{"compound": "thermal ALD of RhSi on Si-terminated MnP-type RhSi(011) (axes b < a < c) from Rh(C2H4)2Cp, then SiH3N(CH3)2", "system": "doses: 10 Pa for 2 s then 100 Pa for 10 s, with 5 s purges", "method": "a mean-field microkinetic model on rev-vdW-DF2 (worse than guessing on published processes)", "remark": "this model missed its lab check; the model has no sink for the precursor's carbon, so any that stays limits growth; no growth of RhSi, with solid C favoured; that may be false, as this functional puts deposition too far uphill", "net per-cycle Rh growth at 200 °C [atoms/nm²]": 0.00, "net per-cycle Si growth at 200 °C [atoms/nm²]": 0.00}
{"compound": "gaseous CH3N(CH3)Si(CH3)2SiF2CH3", "method": "ωB97X-D3(BJ)", "magnitude of the dipole moment [D]": 2.87}
{"compound": "gaseous WCl3(OH)", "system": "name: trichloro(hydroxo)tungsten", "method": "B2GP-PLYP-D3(BJ)//ωB97X-D3(BJ)", "remark": "not checked against measurements", "vertical IE [eV]": 7.90, "IE_ad [eV]": 7.53, "vertical EA [eV]": 1.03, "EA (adiabatic) [eV]": 1.98, "vertical detachment energy of the anion [eV]": 2.87}
{"compound": "titanium (Ti)", "space_group": "No. 194", "system": "(0001) facet, unreconstructed", "method": "PBEsol", "remark": "not checked against measurements", "WF [eV]": 4.5, "experiment": "Ti (hcp, P63/mmc): work function = 4.45 eV ((0001) face)"}
{"compound": "hydroxylated (101) face of α-cristobalite SiO2 with 4.9 OH nm⁻² present as single silanols", "system": "band of the Si-O stretch of OH bonded to Si (mixed with the motion of the slab's own bonds; the higher in wavenumber of 2 such; one mode per cell) at the reacting site after the step O-H* + Hf(MeCp)2Me(OMe) → O-Hf(MeCp)2(OMe)* + CH4, 1.6 nm² cell", "method": "rev-vdW-DF2", "remark": "such values missed their lab check in r2SCAN+rVV10; the product may have lower forms", "vibrational frequency in the harmonic approximation [cm^-1]": 972}
{"compound": "pristine p(2×2)-reconstructed Si(100) with buckled dimers", "system": "In atom (bonded to 2 Si of the surface) of reacted InCl3 (split into In (on Si) and 3 × Cl (on Si)), coverage 0.85 per nm²", "method": "PBEsol ΔSCF on r2SCAN+rVV10 geometries", "remark": "not checked against measurements; other products may be lower; less sure, as electrons probably drifted into a level that the hole pulls down", "XPS chemical shift of In 3d5/2 vs. In bonded to 3 Cl in InCl3(g) [eV]": -3.49}
{"compound": "reaction of F⁻ with the Si(SiH3)3–Cl cluster model of halogen-etched Si that breaks the Si–Cl bond in water", "system": "4 further explicit waters, etchant at 1 mol/L, associative path", "method": "ωB97M-V/C-PCM//B3LYP-D4", "remark": "this method missed its lab check", "relative Gibbs energy of the pre-reactive complex (25 °C, separated reactants as zero) [kJ/mol]": 27.8, "Gibbs free energy change for forming the intermediate adduct from the separated reactants at 25 °C [kJ/mol]": -36.6, "Gibbs energy ΔG of the post-reactive complex relative to the reactants at infinite separation (25 °C) [kJ/mol]": -41.7}
{"compound": "gas-phase reaction [CaEt2]2 → 2 CaEt2", "method": "a collision-limit estimate on CCSD(T)//PBE0-D3(BJ)", "remark": "not checked against measurements", "log10 of the upper limit to the high-pressure-limit rate constant (s⁻¹) at 200 °C": -8.5, "log10 of the upper limit to the high-pressure-limit rate constant (s⁻¹) at 300 °C": -3.5, "log10 of the upper limit to the high-pressure-limit rate constant (s⁻¹) at 400 °C": -0.1}
{"compound": "a free-standing (111) film of 5 cation layers cut from polar orthorhombic (Pca21) ZrO2", "system": "polar axis c, with 1 HCl taken up on each face per 46 Å² cell", "method": "r2SCAN+rVV10", "remark": "not checked against measurements; it may have no barrier to the lower form; only metastable", "average bond length d_avg of O coordinated to 4 metal atoms at the surface with negative polarization charge [angstrom]": 2.20, "mean Bader charge qB of oxygen with 4 cation neighbours at the negatively polarised face [e]": -1.33, "average M–OH distance for OH bridging 2 metal centers on the P− side [angstrom]": 2.17, "⟨q_Bader⟩ for OH coordinated by 2 cations on the negative polar face [e]": -0.70}
{"compound": "Mo(PF3)2* dissociation into Mo(PF3)* and PF3* on Mo(110)", "method": "harmonic transition-state theory on RPBE//rev-vdW-DF2", "remark": "only an estimate, as no saddle converged", "decadic logarithm of the forward rate coefficient in s⁻¹ at 200 °C": 7.9, "decadic logarithm of the forward rate coefficient in s⁻¹ at 300 °C": 8.7, "decadic logarithm of the forward rate coefficient in s⁻¹ at 400 °C": 9.3, "log10 of the site-normalized backward rate constant in s⁻¹ at unit coverages, 300 °C": 11.4}
{"compound": "the gas-phase dissociation FeH(CO) → Fe(CO) + H", "method": "ωB97M-V//ωB97X-D3(BJ)", "remark": "not checked against measurements; a ground state's spin is unsure", "bond dissociation energy D_0 [eV]": 3.28}
{"compound": "Hf(NMe2)4 adsorbed on TiN(111), with a full layer of O in the places of the next N, and H on one O in three", "system": "coverage 0.62 per nm², intact", "method": "r2SCAN+rVV10", "remark": "an idealized termination; at best metastable, as a reacted form is lower in r2SCAN+rVV10", "minimum non-bonding separation of adsorbate H from surface Ti [angstrom]": 3.23, "largest change in Hf-N bond length on adsorption [angstrom]": 0.017, "largest change in C-H bond length on adsorption [angstrom]": 0.010}
{"compound": "bixbyite diindium trioxide", "space_group": "No. 206", "system": "Ru interstitial defect, in the lowest form on its migration path", "method": "HSE06", "remark": "the supercell may bias an open shell's anisotropy; not checked against measurements", "lowest principal value of the elastic dipole tensor for q = +2, EF = E_VBM (positive = expansive) [eV]": 9.1, "intermediate principal value of the elastic dipole tensor (positive = expansive) for charge state +2, Fermi level at the VBM [eV]": 9.1, "P1 in the +2 charge state for EF = Ev (elastic dipole principal values ordered P1 ≥ P2 ≥ P3, positive for dilatation of the crystal) [eV]": 10.6}
{"compound": "Cu (111), bare", "system": "reaction EtSH → SEt* + H* (by S-H scission; EtSH = ethanethiol), 0.88 nm² cell", "method": "r2SCAN+rVV10", "remark": "not checked against measurements", "energy of the adsorbed products relative to the separated reactants, with surface annealing [eV]": -1.72}
{"compound": "clean CoSi2(111) surface with Si-Co-Si trilayer termination", "system": "reaction H2 → H* + H*, 1.10 nm² cell", "method": "r2SCAN+rVV10", "remark": "this method missed its lab check on barriers", "Ea from the adsorbed state [eV]": 0.35, "ETS relative to the separated reactants [eV]": 0.30}
{"compound": "gaseous ReBr4⁺", "system": "triplet, cation of: rhenium tetrabromide", "method": "B2GP-PLYP-D3(BJ)//ωB97X-D3(BJ)", "remark": "the singlet is spin-contaminated, so the true gap is probably about twice this", "ΔE_elec(singlet − triplet) [eV]": 0.23}
{"compound": "2H-moly disulfide", "space_group": "No. 194", "system": "Co-for-Mo substitution, with the pure elements as reservoirs", "method": "r2SCAN+rVV10 with HSE06 band edges", "remark": "not checked against measurements", "defect formation energy E^f for a mid-gap Fermi level [eV]": 4.12, "favored charge state for the Fermi level at the gap center [e]": -1}
{"compound": "As DB with one Al, one Ga and one In back bond near the Al2O3/As-terminated In0.5Ga0.5As(001) interface", "system": "1.0 Å into the In0.5Ga0.5As from interface 2, the lower As-terminated (001) face of In0.5Ga0.5As against Al2O3, total charge 0, reaction: As• + NH3 → As-NH2 + H", "method": "LC-ωPBE + transition-state theory with a kT/h prefactor", "remark": "one path at one site in one model; the dangling bond's spin starts on another atom; the bonds that change differ from those named; the released atom ends up bonded, not free; not checked against measurements", "base-10 logarithm of the zero-point-corrected forward rate in s⁻¹ at 125 °C": 1.7, "base-10 logarithm of the zero-point-corrected forward rate in s⁻¹ at 400 °C": 6.5, "base-10 logarithm of the reverse rate constant (s⁻¹) including zero-point energy at 125 °C": -7.6, "base-10 logarithm of the reverse rate constant (s⁻¹) including zero-point energy at 400 °C": 1.0}
{"compound": "a-Si3N4 with 4.3 NH2/nm² and 4.3 NH/nm²", "system": "reaction [C2F3O2]* + MoCl5 → Cl* + [C2F3O2]MoCl4 at a full inhibitor layer of CF3COOH (bound by CF3COOH + NH2* → C2O2F3* + NH3; 3.4 per nm²), 1.16 nm² cell, gas at 10 Pa", "method": "transition-state theory on HSE06-D3(BJ)//r2SCAN+rVV10", "remark": "not checked against measurements; its edge-sharing tetrahedra may be unusually reactive; one patch of a glass that a learned potential made; the slab has a lower form; with estimated vibrations", "log10 of the net turnover frequency in s⁻¹ at 250 °C, neglecting competing reactions": -18.0, "log10 of the net turnover frequency in s⁻¹ at 400 °C, neglecting competing reactions": -14.5, "log10 of the net turnover frequency in s⁻¹ at 550 °C, neglecting competing reactions": -12.2}
{"compound": "m-hafnium(IV) oxide", "system": "pair made of a N interstitial defect and a H interstitial defect, net spin 1 μB at charge +3 and 0 μB at charge +2, in a metastable form at charge +2", "method": "r2SCAN", "remark": "the pair isn't bound at some charges; the host also self-traps holes; such energies were too low in their lab check", "vertical optical ionization energy, hole to the valence band, initial charge state +3 [eV]": 2.98}
{"compound": "Si on Mo's site in free-standing monolayer 2H-MoSe2", "method": "r2SCAN+rVV10 + spin-orbit coupling", "remark": "such values missed their lab check", "(2-/1-) level relative to the valence band maximum [eV]": 1.65, "(2-/1-) level's depth below the conduction band minimum [eV]": -0.19, "vacuum-aligned ε(-1/-2) [eV]": -3.83}
{"compound": "the gas-phase dissociative ionization e⁻ + Ta(vinyl)Cl4 → Ta(vinyl)Cl3⁺ + Cl + 2 e⁻", "method": "ωB97M-V//ωB97X-D3(BJ)", "remark": "not checked against measurements", "thermodynamic energy threshold E_thr at 0 K [eV]": 10.56}
{"compound": "Cl-covered GaAs(110) at a coverage of 5.9 Cl atoms/nm², starting from the clean surface", "system": "1.35 nm² cell", "method": "r2SCAN+rVV10", "remark": "a rebuilt layer, which a real surface needn't reach", "no. of broken back bonds (whole cell)": 8}
{"compound": "a 5-layer stack of WS2 in AbA CaC BcB CaC AbA stacking", "system": "sites lettered from the bottom, anions in capitals", "method": "r2SCAN+rVV10", "van der Waals gap between the facing atomic planes of layers 1 and 2 from the bottom [angstrom]": 3.130, "van der Waals gap between the facing atomic planes of layers 2 and 3 from the bottom [angstrom]": 3.121, "van der Waals gap between the facing atomic planes of layers 3 and 4 from the bottom [angstrom]": 3.121, "van der Waals gap between the facing atomic planes of layers 4 and 5 from the bottom [angstrom]": 3.130}
{"compound": "dissociative electron attachment to gas-phase AgCl(CO) yielding Cl⁻ and Ag(CO)", "method": "ωB97M-V//ωB97X-D3(BJ)", "remark": "not checked against measurements", "thermodynamic energy threshold E_thr at 0 K [eV]": 0.69}
{"compound": "aqueous reaction H3PO4 + H4O7Si4 (SMILES O[Si]12O[SiH]3O[SiH](O[SiH](O3)O1)O2) → H2O + H5O10PSi4 (SMILES O=P(O)(O)O[Si]12O[SiH]3O[SiH](O[SiH](O3)O1)O2)", "system": "undissociated molecules at 1 mol/L in pure water, no explicit solvent", "method": "PBE0-D3(BJ)/SMD//B3LYP-D4", "remark": "checked against only a few measurements", "reaction free energy at 25 °C [kJ/mol]": 16.6}
{"compound": "amorphous In-Zn oxide (In:Zn = 1:1)", "system": "Zn atom (bonded to 4 O and 1 H; to 4 O without the defect; 1.81 Å from the defect) at interstitial H (charge -1; as H on metal; nearest metals Zn at 1.7 Å, Zn at 1.8 Å, In at 2.8 Å, Zn at 2.9 Å and Zn at 3.1 Å)", "method": "r2SCAN", "remark": "not checked against measurements; a learned potential made the glass; usually not the lowest form at this charge; without the cell's charged background, about 0.2 eV higher per unit of positive charge; with the core hole its sign may differ", "initial-state Zn 1s core-level binding energy shift relative to the Zn average in the defect-free film [eV]": -0.07, "Zn 1s binding energy shift without final-state effects, relative to the same atom in the absence of the defect [eV]": 0.03}
{"compound": "fragmentation of an isolated SiH(OH) molecule into SiH⁻ and OH upon electron attachment", "method": "B2GP-PLYP-D3(BJ)//ωB97X-D3(BJ)", "remark": "not checked against measurements", "thermodynamic energy threshold E_thr at 0 K [eV]": 3.93}
{"compound": "Be-doped rock-salt MgO (4 Be replacing Mg in 16 formula units)", "system": "one quasi-random cell, (111) film clamped to the lattice of VN, space group P1, pseudocubic axes a ≤ b ≤ c", "method": "PBEsol", "remark": "not checked against measurements; for one orientation of the dopants; includes local shifts around the defects", "polar displacement parallel to a averaged over magnesium sites [angstrom]": 0.028, "average b-axis polar displacement of magnesium atoms [angstrom]": 0.040, "mean Mg polar displacement along the c axis [angstrom]": 0.015, "ionic polarisation using formal charges [μC cm⁻²]": 35.4}
{"compound": "a-InGaZnO (In:Ga:Zn = 3:1:2)", "system": "O atom (bonded to 1 Ga and 3 Zn; 3.78 Å from the defect) at interstitial H (charge -1; as H on metal; nearest metals Zn at 1.7 Å, Ga at 1.8 Å, In at 2.6 Å, Ga at 3.2 Å and Zn at 3.2 Å)", "method": "r2SCAN", "remark": "such values missed their lab check; a learned potential made the glass; usually not the lowest form at this charge", "nuclear quadrupole coupling constant C_Q of ¹⁷O [MHz]": -0.80, "asymmetry parameter η of the electric field gradient tensor": 0.46}
{"compound": "wurtzite GaN", "space_group": "P63mc", "system": "interstitial Ru, net spin 1 μB at charge +1 and 0 μB at charge 0, in a metastable form at charge +1", "method": "HISS", "remark": "one charge is never the lowest (negative U); the spin is unsure; this method missed its lab check", "(0/1+) level relative to the valence band maximum [eV]": 2.80, "(0/1+) level's depth below the conduction band minimum [eV]": 1.26}
{"compound": "Re on Hf's site in free-standing monolayer 1T-HfS2", "method": "HSE06", "remark": "the defect holds the carrier little better than the perfect sheet does; a charge is only barely stable; such values missed their lab check", "(1+/2+) level relative to the valence band maximum [eV]": -0.25, "(1+/2+) level's depth below the conduction band minimum [eV]": 2.43, "vacuum-aligned ε(+2/+1) [eV]": -7.31}